Simulation summary

Formula; Case; Method; Remark; Thermochemical threshold energy at 0 K [eV]
fragmentation of an isolated C2N2 molecule into CN⁻ and CN upon electron attachment; parent molecule: cyanogen; ωB97M-V//ωB97X-D3(BJ); not checked against measurements; 2.18
dissociative electron ionisation of an isolated MoOI2 molecule giving neutral MoOI, I⁺ and 2 outgoing electrons; -; PBE0-D3(BJ)//ωB97X-D3(BJ); "not checked against measurements; includes a large, rough spin-orbit shift"; 13.51
dissociative electron attachment to gas-phase (LiH)2 yielding LiH⁻ and LiH; -; ωB97M-V//ωB97X-D3(BJ); not checked against measurements; 1.76
the gas-phase dissociative ionization e⁻ + InO2 → InO⁺ (as loosely held pieces) + O + 2 e⁻; -; ωB97M-V//ωB97X-D3(BJ); not checked against measurements; 11.15
gas-phase dissociative ionization e⁻ + Ni(CO)2(py) → Ni(CO)(py)⁺ + CO + 2 e⁻; py: pyridine; PBE0-D3(BJ)//ωB97X-D3(BJ); "not checked against measurements; the double hybrid and the other functionals disagree"; 7.23
the gas-phase dissociative ionization e⁻ + (SiMe2OMe)2O → CH3OSi(CH3)2OSi(CH3)2OCH2 + H⁺ + 2 e⁻; parent molecule: 1,3-dimethoxytetramethyldisiloxane; ωB97M-V//ωB97X-D3(BJ); not checked against measurements; 17.50
gas-phase dissociative ionization e⁻ + IrCp(CO)(NH3) → IrCp(NH3) + CO⁺ + 2 e⁻; -; PBE0-D3(BJ)//ωB97X-D3(BJ); not checked against measurements; 17.02
the gas-phase dissociative ionization e⁻ + c-C3F6O → C2F3O (SMILES F[C]1OC1(F)F) + CF3⁺ + 2 e⁻; parent molecule: hexafluoropropylene oxide; r2SCAN-D4//ωB97X-D3(BJ); -; 12.98
gas-phase dissociative ionization e⁻ + GaMeBr → GaMe⁺ + Br + 2 e⁻; -; PBE0-D3(BJ)//ωB97X-D3(BJ); not checked against measurements; 10.21
gas-phase electron-impact dissociative ionization Nb(NH2)4 + e⁻ → NH2⁺ + Nb(NH2)3 + 2e⁻; -; r2SCAN-D4//ωB97X-D3(BJ); not checked against measurements; 14.89
reaction GeF2Cl2(g) + e⁻ → GeFCl2⁺(g) + F(g) + 2e⁻; -; ωB97M-V//ωB97X-D3(BJ); not checked against measurements; 14.01
gas-phase electron-impact dissociative ionization e + IrH(CO)4 → IrH(CO)3⁺ + CO + 2e; -; PBE0-D3(BJ)//ωB97X-D3(BJ); not checked against measurements; 9.94
the gas-phase dissociative ionization e⁻ + Si(O)HMe → Si(O)H + CH3⁺ + 2 e⁻; -; PBE0-D3(BJ)//ωB97X-D3(BJ); not checked against measurements; 13.49
gas-phase dissociative electron attachment e⁻ + HfCl3(OEt) → HfCl2(OEt) + Cl⁻; -; PBE0-D3(BJ)//ωB97X-D3(BJ); not checked against measurements; 1.72
As(OH)⁻ formation by electron attachment to gas-phase AsH(OH) with loss of a neutral hydrogen atom; -; PBE0-D3(BJ)//ωB97X-D3(BJ); not checked against measurements; 2.00
gas-phase dissociative electron attachment e⁻ + RuCpH → RuCp⁻ + H; -; PBE0-D3(BJ)//ωB97X-D3(BJ); "not checked against measurements; a ground state's spin is unsure"; 2.53